{"compound": "La2AgZn3Ge4", "space_group": "P-4m2", "method": "DFT (r2SCAN)", "ρλ along the worst axis [×10⁻¹⁶ Ω m²]": 124}
{"compound": "PaTl2Br4Cl2", "space_group": "C2/m", "method": "r2SCAN+rVV10", "depth of the other spin channel's band edge below the valence band maximum [eV]": 2.48, "absolute difference between majority- and minority-spin CBM energies [eV]": 0.20}
{"compound": "SnAu2Ca5", "space_group": "I4/mcm", "method": "DFT (r2SCAN)", "Drude plasma energy ħΩ_p [eV]": 2.01, "root-mean-square Fermi velocity [×10⁵ m/s]": 3.06, "figure of merit ρ0λ [×10⁻¹⁶ Ω m²]": 41.0, "ħω_p,min [eV]": 2.00, "highest plasma frequency ωp in any direction [eV]": 2.04, "resistivity scaling figure of merit ρλ for the best axis [×10⁻¹⁶ Ω m²]": 41.0}
{"compound": "Nb7B4C4", "space_group": "Immm", "method": "DFT (r2SCAN)", "shear modulus of elasticity [GPa]": 199, "E [GPa]": 487, "Poisson ratio": 0.22, "density [g/cm³]": 7.51, "incompressibility K [GPa]": 293, "AU": 0.14}
{"compound": "FeCu2Ba2F12", "space_group": "P-1", "method": "r2SCAN+U", "2p-projected electron count per F site in the occupied bands": 5.7, "barycentre of the filled part of the F 2p band referenced to the valence band edge Ev [eV]": -3.18}
{"compound": "HfTiCN", "space_group": "R3m", "method": "DFT (r2SCAN)", "reflectance at 450 nm [%]": 30, "reflectance at 550 nm [%]": 22, "reflectance at 633 nm [%]": 26, "reflectance at 650 nm [%]": 29}
{"compound": "PuHg3O2F6", "space_group": "Cmmm", "method": "r2SCAN+rVV10", "magnetic moment per atom [Bohr magnetons per atom]": 0.3}
{"compound": "C30H28O4S4", "space_group": "P-1", "method": "r2SCAN+rVV10", "hole effective mass at 9° from [011] [m_e]": 6.4, "hole effective mass at 4° from [01−1] [m_e]": 12}
{"compound": "PdBaSb", "space_group": "P6_3/mmc", "method": "r2SCAN+rVV10", "E_form [eV atom⁻¹]": -1.0}
{"compound": "PtCuSbO6", "space_group": "C2/c", "method": "r2SCAN+U", "magnitude of CQ(Sb) [MHz]": 112, "highest nuclear quadrupole resonance frequency of antimony [MHz]": 33.5}
{"compound": "PaGaLiCl6", "space_group": "P-31c", "method": "r2SCAN+rVV10", "in-plane (ab) electron effective mass [m_e]": 35, "conduction-band effective mass along c [m_e]": 40}
{"compound": "SrLi2AsH", "space_group": "Cmcm", "method": "hybrid DFT (HSE06)", "calculated E_gap [eV]": 1.9}
{"compound": "AuPtY2", "space_group": "Pmc2_1", "method": "DFT (r2SCAN)", "width of the hyperbolic region [eV]": 0.00, "average interband contribution to Im(ε) in the 800–2500 nm range": 38}
{"compound": "Ta2Fe2O7", "space_group": "C2/m", "method": "r2SCAN+U", "separation of the two highest valence bands in the VBM spin channel [eV]": 0.05}
{"compound": "MoW3Te4Se4", "space_group": "P3m1", "method": "r2SCAN+rVV10", "B/G": 1.32, "longitudinal wave speed cL [km s⁻¹]": 3.23, "shear wave velocity [km s⁻¹]": 1.98, "vm [km s⁻¹]": 2.19, "TD [K]": 229, "minimum phonon thermal conductivity [W/(m K)]": 0.49}
{"compound": "Mn2Sc", "space_group": "Cmcm", "method": "DFT (r2SCAN)", "μ0M [T]": 0.013, "electron spin polarisation at εF [%]": 25}
{"compound": "Sr6YRhB6O18", "space_group": "R-3", "method": "DFT (r2SCAN)", "m*_DOS (electrons) [m_e]": 11, "Nc at 300 K [cm⁻³]": 9.7e+20, "energy distance from the lowest conduction band to the next [eV]": 0.00, "hole effective mass mp* [m_e]": 20, "density of states effective mass of holes [m_e]": 19, "VB effective density of states at 300 K [cm⁻³]": 2.1e+21}
{"compound": "IrTl2I2Br4", "space_group": "C2/m", "method": "r2SCAN+rVV10", "Ir–Br nearest-neighbor distance [angstrom]": 2.51, "Ir–I nearest-neighbor distance [angstrom]": 2.62, "Tl–Br nearest-neighbor distance [angstrom]": 3.27}
{"compound": "HfZrMo", "space_group": "I4mm", "method": "DFT (r2SCAN)", "DOS(EF) [per eV per atom]": 1.08}
{"compound": "Mg3FeAl12Si4O36B4", "space_group": "Pm", "method": "hybrid DFT (HSE06)", "calculated minimum direct band gap [eV]": 3.94}
{"compound": "ZnCo5Hf4", "space_group": "P4/mmm", "method": "DFT (r2SCAN)", "5d-projected electron count per Hf site in the occupied bands": 3.2, "occupied Hf 5d band center relative to the Fermi level [eV]": -2.67, "3d-projected electron count per Co site in the occupied bands": 7.8, "occupied Co 3d band center relative to the Fermi level [eV]": -2.40, "3d-projected electron count per Zn site in the occupied bands": 9.9, "occupied Zn 3d band center relative to the Fermi level [eV]": -7.42}
{"compound": "Ta4TiB6", "space_group": "Cmmm", "method": "DFT (r2SCAN)", "width of the hyperbolic region [eV]": 0.00, "average interband contribution to Im(ε) in the 800–2500 nm range": 39}
{"compound": "C5H4Br2S4", "space_group": "P21/c", "method": "r2SCAN+rVV10", "ΔE(VB1–VB2) [eV]": 0.00}
{"compound": "YScCTe", "space_group": "P-6m2", "method": "DFT (r2SCAN)", "mean Bader basin volume V_Bader of Y [Å3]": 14.8, "mean Bader basin volume V_Bader of Sc [Å3]": 11.0, "mean Bader basin volume V_Bader of C [Å3]": 21.3, "mean Bader basin volume V_Bader of Te [Å3]": 34.4}
{"compound": "Fr3RbTe2O6", "space_group": "P-3m1", "method": "r2SCAN+rVV10 shifted to the HSE06 gap", "RI at 589 nm (polarization ⊥ c)": 1.83, "refractive index along the c axis at 589 nm": 1.76}
{"compound": "ZnAgPO4", "space_group": "P2_1", "method": "DFT (r2SCAN)", "average Bader charge of Ag [e]": 0.73, "average Bader charge of Zn [e]": 1.39, "average Bader charge of P [e]": 3.87, "average Bader charge of O [e]": -1.50}
{"compound": "CuSiO3·H2O", "space_group": "R-3", "method": "r2SCAN shifted to the HSE06 gap", "refractive index extrapolated to infinite wavelength": 1.64, "optical dielectric constant": 2.69, "index of refraction at 589 nm": 1.66, "birefringence in the long-wavelength limit": 0.057, "Δn(589 nm)": 0.064, "Abbe no.": 40, "lab value": "size of the birefringence = 0.053 (dioptase, single crystal, at 589 nm, approximate value)"}
{"compound": "Ti2CAs", "space_group": "R3m", "method": "DFT (r2SCAN)", "average Bader charge of Ti [e]": 1.56, "average Bader charge of C [e]": -2.01, "average Bader charge of As [e]": -1.10}
{"compound": "SnCa2SrH2", "space_group": "Cmcm", "method": "DFT (r2SCAN)", "calculated minimum direct band gap [eV]": 0.32, "calculated band gap in the presence of spin-orbit coupling [eV]": 0.29}
{"compound": "Mo2Ag6O7ClF3", "space_group": "P3m1", "method": "DFT (r2SCAN)", "Vzz(Cl) [×10²¹ V/m²]": 1.54, "asymmetry parameter η of the Cl EFG tensor": 0.00, "magnitude of CQ(Cl) [MHz]": 3.04, "highest nuclear quadrupole resonance frequency of chlorine [MHz]": 1.52, "Vzz(F) [×10²¹ V/m²]": 6.06, "asymmetry parameter η of the F EFG tensor": 0.22}
{"compound": "WMnSrRaO6", "space_group": "F-43m", "method": "r2SCAN+U", "E_form [eV atom⁻¹]": -2.7}
{"compound": "GaPd2Mg2Sc", "space_group": "Pmc2_1", "method": "DFT (r2SCAN)", "width of the hyperbolic region [eV]": 0.00, "average interband contribution to Im(ε) in the 800–2500 nm range": 48}